gaseous WBr2, name: tungsten dibromide | ωB97M-V//ωB97X-D3(BJ) (remark: a ground state's spin is unsure) | W 5d character of the excess-electron orbital in the relaxed anion: 78 % | Br 4p character of the excess-electron orbital in the relaxed anion: 20 % | rms radius of the anion orbital holding the extra electron after geometry relaxation: 1.7 Å
gaseous WO2(NH2)2, name: diamidodioxotungsten | ωB97M-V//ωB97X-D3(BJ) | W 5d character of the excess-electron orbital in the relaxed anion: 65 % | O 2p character of the excess-electron orbital in the relaxed anion: 12 % | W 6s character of the excess-electron orbital in the relaxed anion: 9 % | H 1s character of the excess-electron orbital in the relaxed anion: 6 % | N 2p character of the excess-electron orbital in the relaxed anion: 4 % | rms radius of the anion orbital holding the extra electron after geometry relaxation: 1.6 Å
gaseous WO2(NMe2), name: (dimethylamido)dioxotungsten | ωB97M-V//ωB97X-D3(BJ) | W 5d character of the excess-electron orbital in the relaxed anion: 60 % | W 6s character of the excess-electron orbital in the relaxed anion: 36 % | rms radius of the anion orbital holding the extra electron after geometry relaxation: 1.6 Å
gaseous WOCl2, name: dichlorooxotungsten | ωB97M-V//ωB97X-D3(BJ) | W 5d character of the excess-electron orbital in the relaxed anion: 66 % | W 6s character of the excess-electron orbital in the relaxed anion: 32 % | rms radius of the anion orbital holding the extra electron after geometry relaxation: 1.6 Å
gaseous W(NtBu)2, name: bis(tert-butylimido)tungsten | ωB97M-V//ωB97X-D3(BJ) | W 5d character of the excess-electron orbital in the relaxed anion: 67 % | N 2p character of the excess-electron orbital in the relaxed anion: 14 % | W 6s character of the excess-electron orbital in the relaxed anion: 9 % | residual weight of the relaxed anion's extra-electron orbital after projecting out the occupied free-atom shells: 9 % | rms radius of the anion orbital holding the extra electron after geometry relaxation: 1.6 Å
gaseous WClBr3, name: tribromochlorotungsten | ωB97M-V//ωB97X-D3(BJ) | W 5d character of the excess-electron orbital in the relaxed anion: 70 % | Br 4p character of the excess-electron orbital in the relaxed anion: 20 % | Cl 3p character of the excess-electron orbital in the relaxed anion: 6 % | rms radius of the anion orbital holding the extra electron after geometry relaxation: 1.8 Å
gaseous WCpH, name: (cyclopentadienyl)hydridotungsten | ωB97M-V//ωB97X-D3(BJ) | W 5d character of the excess-electron orbital in the relaxed anion: 56 % | W 6s character of the excess-electron orbital in the relaxed anion: 35 % | residual weight of the relaxed anion's extra-electron orbital after projecting out the occupied free-atom shells: 5 % | rms radius of the anion orbital holding the extra electron after geometry relaxation: 1.9 Å
gaseous WHCl5, name: pentachlorohydridotungsten | ωB97M-V//ωB97X-D3(BJ) | W 5d character of the excess-electron orbital in the relaxed anion: 67 % | Cl 3p character of the excess-electron orbital in the relaxed anion: 30 % | rms radius of the anion orbital holding the extra electron after geometry relaxation: 1.7 Å
gaseous WF5(OEt), name: ethoxopentafluorotungsten | ωB97M-V//ωB97X-D3(BJ) | W 5d character of the excess-electron orbital in the relaxed anion: 66 % | F 2p character of the excess-electron orbital in the relaxed anion: 26 % | residual weight of the relaxed anion's extra-electron orbital after projecting out the occupied free-atom shells: 7 % | rms radius of the anion orbital holding the extra electron after geometry relaxation: 1.3 Å
gaseous WF5(OtBu), name: (tert-butoxo)pentafluorotungsten | ωB97M-V//ωB97X-D3(BJ) | W 5d character of the excess-electron orbital in the relaxed anion: 67 % | F 2p character of the excess-electron orbital in the relaxed anion: 26 % | residual weight of the relaxed anion's extra-electron orbital after projecting out the occupied free-atom shells: 7 % | rms radius of the anion orbital holding the extra electron after geometry relaxation: 1.3 Å
gaseous WSF2, name: difluorosulfidotungsten | ωB97M-V//ωB97X-D3(BJ) | W 5d character of the excess-electron orbital in the relaxed anion: 62 % | W 6s character of the excess-electron orbital in the relaxed anion: 36 % | rms radius of the anion orbital holding the extra electron after geometry relaxation: 1.6 Å
gaseous WF5(OSiMe3), name: pentafluoro(trimethylsiloxo)tungsten | ωB97M-V//ωB97X-D3(BJ) | W 5d character of the excess-electron orbital in the relaxed anion: 66 % | F 2p character of the excess-electron orbital in the relaxed anion: 27 % | residual weight of the relaxed anion's extra-electron orbital after projecting out the occupied free-atom shells: 7 % | rms radius of the anion orbital holding the extra electron after geometry relaxation: 1.3 Å
gaseous W(OMe)2, name: dimethoxotungsten | ωB97M-V//ωB97X-D3(BJ) (remark: the ion is at best metastable) | W 5d character of the excess-electron orbital in the relaxed anion: 83 % | O 2p character of the excess-electron orbital in the relaxed anion: 10 % | rms radius of the anion orbital holding the extra electron after geometry relaxation: 1.5 Å
gaseous WF5(OiPr), name: pentafluoro(isopropoxo)tungsten | ωB97M-V//ωB97X-D3(BJ) | W 5d character of the excess-electron orbital in the relaxed anion: 66 % | F 2p character of the excess-electron orbital in the relaxed anion: 26 % | residual weight of the relaxed anion's extra-electron orbital after projecting out the occupied free-atom shells: 7 % | rms radius of the anion orbital holding the extra electron after geometry relaxation: 1.3 Å
gaseous WOF2, name: difluorooxotungsten | ωB97M-V//ωB97X-D3(BJ) | W 5d character of the excess-electron orbital in the relaxed anion: 54 % | W 6s character of the excess-electron orbital in the relaxed anion: 44 % | rms radius of the anion orbital holding the extra electron after geometry relaxation: 1.7 Å
gaseous WCp2H, name: bis(cyclopentadienyl)hydridotungsten | ωB97M-V//ωB97X-D3(BJ) | W 5d character of the excess-electron orbital in the relaxed anion: 72 % | C 2p character of the excess-electron orbital in the relaxed anion: 17 % | W 6s character of the excess-electron orbital in the relaxed anion: 6 % | rms radius of the anion orbital holding the extra electron after geometry relaxation: 1.8 Å
gaseous WCl5(NHMe), name: pentachloro(methylamido)tungsten | ωB97M-V//ωB97X-D3(BJ) | W 5d character of the excess-electron orbital in the relaxed anion: 67 % | Cl 3p character of the excess-electron orbital in the relaxed anion: 27 % | rms radius of the anion orbital holding the extra electron after geometry relaxation: 1.7 Å
gaseous W(O)H2, name: dihydridooxotungsten | ωB97M-V//ωB97X-D3(BJ) (remark: a ground state's spin is unsure) | W 5d character of the excess-electron orbital in the relaxed anion: 69 % | W 6s character of the excess-electron orbital in the relaxed anion: 27 % | residual weight of the relaxed anion's extra-electron orbital after projecting out the occupied free-atom shells: 4 % | rms radius of the anion orbital holding the extra electron after geometry relaxation: 1.7 Å
gaseous WCl4, name: tungsten tetrachloride | ωB97M-V//ωB97X-D3(BJ) | W 5d character of the excess-electron orbital in the relaxed anion: 71 % | Cl 3p character of the excess-electron orbital in the relaxed anion: 24 % | rms radius of the anion orbital holding the extra electron after geometry relaxation: 1.7 Å
gaseous WOF4(NHMe2), name: (dimethylamine)tetrafluorooxotungsten | ωB97M-V//ωB97X-D3(BJ) | W 5d character of the excess-electron orbital in the relaxed anion: 71 % | F 2p character of the excess-electron orbital in the relaxed anion: 22 % | residual weight of the relaxed anion's extra-electron orbital after projecting out the occupied free-atom shells: 6 % | rms radius of the anion orbital holding the extra electron after geometry relaxation: 1.3 Å
gaseous WClBr4, name: tetrabromochlorotungsten | ωB97M-V//ωB97X-D3(BJ) | W 5d character of the excess-electron orbital in the relaxed anion: 66 % | Br 4p character of the excess-electron orbital in the relaxed anion: 23 % | Cl 3p character of the excess-electron orbital in the relaxed anion: 8 % | rms radius of the anion orbital holding the extra electron after geometry relaxation: 1.8 Å
gaseous WO2, name: tungsten dioxide | ωB97M-V//ωB97X-D3(BJ) | W 5d character of the excess-electron orbital in the relaxed anion: 62 % | W 6s character of the excess-electron orbital in the relaxed anion: 15 % | O 2p character of the excess-electron orbital in the relaxed anion: 12 % | residual weight of the relaxed anion's extra-electron orbital after projecting out the occupied free-atom shells: 10 % | rms radius of the anion orbital holding the extra electron after geometry relaxation: 1.5 Å
gaseous WClBr2, name: dibromochlorotungsten | ωB97M-V//ωB97X-D3(BJ) | W 5d character of the excess-electron orbital in the relaxed anion: 63 % | Br 4p character of the excess-electron orbital in the relaxed anion: 22 % | W 6s character of the excess-electron orbital in the relaxed anion: 6 % | Cl 3p character of the excess-electron orbital in the relaxed anion: 4 % | residual weight of the relaxed anion's extra-electron orbital after projecting out the occupied free-atom shells: 4 % | rms radius of the anion orbital holding the extra electron after geometry relaxation: 1.9 Å